Simulation summary

r2SCAN on r2SCAN+rVV10 geometries run on SiO₂(101) (α-cristobalite, single SiOH: 4.9 nm⁻²), intact adsorbed pyrrole, surface coverage 0.61 nm⁻² finished: vacuum level (VL) shift due to the adsorbate, referenced to the adsorbate-free surface = -0.08 eV